{"compound": "TiN (titanium nitride)", "system": "point defect Sb_Ti, site fraction 1/27", "method": "HSE06", "density of states within about 0.4 eV of the Fermi level [states/eV per atom]": 0.295}
{"compound": "full-Heusler MnCo2Sn", "system": "point defect Li_Co, 6.25% Li-doped", "method": "r2SCAN", "density of states within about 0.4 eV of the Fermi level [states/eV per atom]": 0.454, "spin polarisation near the Fermi level [%]": 2.59, "net spin moment of the cell [μB]": 42.72, "largest spin moment on one atom [μB]": 3.549}
{"compound": "Ta2RhC", "space_group": "R-3m, rhombohedral", "system": "point defect Mo_Ta, site fraction 1/14", "method": "mBEEF", "density of states within about 0.4 eV of the Fermi level [states/eV per atom]": 0.544}
{"compound": "W4ReMo3Sn4", "space_group": "Amm2", "method": "HSE06", "density of states within about 0.4 eV of the Fermi level [states/eV per atom]": 0.322}
{"compound": "RhAg2In", "space_group": "P4/mmm", "system": "neutral Rh vacancy, 32-atom cell", "method": "PBEsol", "density of states within about 0.4 eV of the Fermi level [states/eV per atom]": 0.308}
{"compound": "NiAl (nickel monoaluminide)", "space_group": "I41/amd, tetragonal", "system": "point defect Pt_Ni, site fraction 1/18", "method": "r2SCAN", "density of states within about 0.4 eV of the Fermi level [states/eV per atom]": 0.261}
{"compound": "Pt3Bi2Se2", "space_group": "I213, cubic", "system": "point defect Te_Se, site fraction 1/8", "method": "r2SCAN+SOC", "density of states within about 0.4 eV of the Fermi level [states/eV per atom]": 0.308}
{"compound": "Ti2PdGe2", "space_group": "P4/mbm, tetragonal", "method": "r2SCAN", "density of states within about 0.4 eV of the Fermi level [states/eV per atom]": 0.634, "shear modulus (Hill average) [GPa]": 79.60, "Young's modulus (Hill average) [GPa]": 203.0, "elastic constant C11 [GPa]": 250.8, "elastic constant C12 [GPa]": 107.4, "elastic constant C13 [GPa]": 111.3}
{"compound": "Hf2ZrTiTe8", "system": "neutral Te vacancy (next to 2 Hf and 1 Ti) in a sheet, 36-atom cell", "method": "AM05", "density of states within about 0.4 eV of the Fermi level [states/eV per atom]": 0.425}
{"compound": "La8As4PSe3", "space_group": "R-3m, rhombohedral", "system": "neutral point defect V_As (site 1 of 2), 32-site supercell", "method": "r2SCAN", "density of states within about 0.4 eV of the Fermi level [states/eV per atom]": 0.461}
{"compound": "Ca2PtGe3", "space_group": "P6/mmm, hexagonal", "system": "point defect Ba_Ca (next to 8 Ge and 4 Pt), site fraction 1/8", "method": "r2SCAN+SOC", "density of states within about 0.4 eV of the Fermi level [states/eV per atom]": 0.270}
{"compound": "Ta5Pd2", "space_group": "I4/mmm, tetragonal", "method": "r2SCAN+SOC", "density of states within about 0.4 eV of the Fermi level [states/eV per atom]": 0.832}
{"compound": "Mg15Sb", "space_group": "P-6m2, hexagonal", "system": "neutral point defect V_Mg (site 2 of 5), 48-site supercell", "method": "mBEEF", "density of states within about 0.4 eV of the Fermi level [states/eV per atom]": 0.371}
{"compound": "Ru2Co3Cu5", "space_group": "P-6m2, hexagonal", "system": "point defect Fe_Ru, 16.7% Fe-doped", "method": "PBEsol", "density of states within about 0.4 eV of the Fermi level [states/eV per atom]": 0.811, "spin polarisation near the Fermi level [%]": -8.99, "net spin moment of the cell [μB]": 12.23, "largest spin moment on one atom [μB]": 2.043}
{"compound": "Zr4PtGa", "space_group": "I422, tetragonal", "system": "point defect Hf_Zr, site fraction 1/16", "method": "r2SCAN+SOC", "density of states within about 0.4 eV of the Fermi level [states/eV per atom]": 0.979}
{"compound": "TaCo2", "space_group": "Fd-3m, cubic", "system": "vanadium replacing Ta, site fraction 1/8", "method": "LDA", "density of states within about 0.4 eV of the Fermi level [states/eV per atom]": 1.470, "spin polarisation near the Fermi level [%]": -4.25, "net spin moment of the cell [μB]": 2.813, "largest spin moment on one atom [μB]": 0.182}
{"compound": "rutile vanadium dioxide", "space_group": "P42/mnm, tetragonal", "system": "point defect Ge_O, site fraction 1/16", "method": "r2SCAN+rVV10", "density of states within about 0.4 eV of the Fermi level [states/eV per atom]": 0.302, "spin polarisation near the Fermi level [%]": 99.94, "net spin moment of the cell [μB]": 12, "largest spin moment on one atom [μB]": 1.413}
{"compound": "Au2Sn3", "space_group": "R-3c, rhombohedral", "system": "point defect Pt_Au, site fraction 1/12", "method": "HSEsol", "density of states within about 0.4 eV of the Fermi level [states/eV per atom]": 0.354}
{"compound": "ZrPt3Al2", "space_group": "P63/mmc", "system": "Zn substituting for Al, 1 in 12", "method": "LDA", "density of states within about 0.4 eV of the Fermi level [states/eV per atom]": 0.403}
{"compound": "Mg5Hf3", "space_group": "P4/mmm", "system": "In substituting for Mg (site 3 of 3), 1 in 20", "method": "r2SCAN", "density of states within about 0.4 eV of the Fermi level [states/eV per atom]": 0.626}
{"compound": "ZrAuCu4", "space_group": "F-43m, cubic", "system": "neutral point defect V_Au, 24-site supercell", "method": "vdW-DF2", "density of states within about 0.4 eV of the Fermi level [states/eV per atom]": 0.519}
{"compound": "Sc3CuCd3Si2", "space_group": "P-62m, hexagonal", "method": "r2SCAN", "density of states within about 0.4 eV of the Fermi level [states/eV per atom]": 0.367}
{"compound": "orthorhombic MnAl6", "method": "r2SCAN+rVV10", "density of states within about 0.4 eV of the Fermi level [states/eV per atom]": 0.316}
{"compound": "Ta4AlSi", "space_group": "P4/mcc, tetragonal", "system": "neutral point defect B_i, 24-site supercell", "method": "HSE03", "density of states within about 0.4 eV of the Fermi level [states/eV per atom]": 0.456}